isolated C⁰–Tc⁰ atom pair, CM-frame energies, classical scattering off the repulsive wall of the lowest electronic state found by scalar-relativistic PBE0 (remark: not checked against measurements) → momentum-transport cross section for collisions at 100 eV 2.34 Å², momentum-transport cross section for collisions at 300 eV 1.43 Å², momentum-transport cross section for collisions at 1000 eV 0.680 Å², momentum-transport cross section for collisions at 3000 eV 0.299 Å²
the gas-phase dissociative ionization e⁻ + BMe3(AsH3) → BMe2(AsH3)⁺ + CH3 + 2 e⁻ by B2GP-PLYP-D3(BJ)//ωB97X-D3(BJ) (remark: not checked against measurements) → thermochemical threshold Eth(0 K) 9.20 eV
gas-phase reaction SiH3Me + H2O → SiH2Me(OH) + H2 by PBE0-D3(BJ) (remark: not checked against measurements; the barrier from the reactants' complex may be much higher) → single-step enthalpy of the transition state relative to separated reactants at 298 K 139.8 kJ/mol, ΔS‡ (298 K, 1 bar), one step, relative to separated reactants -133 J/(mol K)
amidinate ligand loss (Al(Me-amd)Cl* → AlCl* + Me-amd*) on the Al/Co termination of CoAl(110), Me-amd: N,N'-dimethylacetamidinate by RPBE//rev-vdW-DF2 → activation energy from the adsorbed reactant 0.72 eV